First-principles data

r2SCAN on HSE06 geometries run on monoclinic ZrO2 (P21/c), Ti_Zr-Hf_Zr associate, charge -1, spin 1/2, about C1 symmetry, nucleus: O with 1 Ti at 2.03 Å and 2 Zr at 2.04 to 2.11 Å, 2.03 Å from the atom with the most spin (remark: in a test radical the isotropic part was over 25% off the all-electron value) finished: isotropic ¹⁷O hyperfine coupling a = 2.69 MHz, axial ¹⁷O hyperfine coupling b (A∥ = a + 2b) = -1.62 MHz
r2SCAN on HSE06 geometries run on sapphire (Al2O3), point defect Nb_Al, charge +1, spin 1/2, about C1 symmetry, nucleus: O with 3 Al at 1.86 to 2.03 Å and 1 Nb at 2.09 Å, 2.09 Å from the atom with the most spin (remark: in a test radical the isotropic part was over 25% off the all-electron value) finished: isotropic ¹⁷O hyperfine coupling a = -7.68 MHz, axial ¹⁷O hyperfine coupling b (A∥ = a + 2b) = -4.48 MHz
DD-PBE0 on HSE06 geometries run on monoclinic HfO2, N_O-Ca_Hf associate, charge +2, spin 1/2, on the O site with 3 Hf at a mean 2.08 Å, about C1 symmetry, nucleus: O with 1 N at 1.35 Å, 2 Hf at 2.17 to 2.55 Å and 1 Ca at 2.26 Å, 1.35 Å from the atom with the most spin finished: isotropic ¹⁷O hyperfine coupling a = -14.8 MHz, axial ¹⁷O hyperfine coupling b (A∥ = a + 2b) = -29.1 MHz, quadrupole coupling eQVzz/h of ¹⁷O = -12.1 MHz, net spin on the atom (in its Voronoi cell) = 0.157 electrons